Computed values

Calculations on rhombohedral Ba₆Cu₅O₁₅ [R32] with SevenNet-0 (machine-learned potential) yield a volume of 15.0 Å³/atom.

Calculations on tetragonal MnFe₄Co₄Ni [P4mm] (in the MnFe₄Pt₄Ni lattice) with DFT-PBEsol yield a reflectance at 589 nm of 61.33 %, a refractive index at 589 nm of 3.140, an extinction coefficient at 589 nm of 3.917, a refractive index at 193 nm of 1.061 and an extinction coefficient at 193 nm of 1.848.

With DFT-PBEsol, we obtain for tetragonal Ni₃Fe [I4/mmm] (in the Ni₃Sn lattice) a mean distance to the nearest neighbour of 2.578 Å and a mean distance from the Fe site to its 12 nearest neighbours of 2.603 Å.

With DFT-r2SCAN, we obtain for AgZnTe2 [I-42d] (+1.5% uniaxial strain along [110]) a mean transverse strain of -0.606 %.

With v2-sregTM, we obtain for hexagonal NbFeAs [P-62m] (remark: not the ground state) a net moment of 0.53 μB/atom.

Calculations on hexagonal Ni₃AuIn₂ [P6/mmm] with DFT-r2SCAN yield an energy of formation of -0.05 eV/atom.

Calculations on PSe2 [C2] with HSE06+D3 yield a computed band gap of 2.15 eV.

With DFT-HSE06, we obtain for orthorhombic Hf₆CrOsRu₄ [Immm] a net moment of 0.16 μB/atom.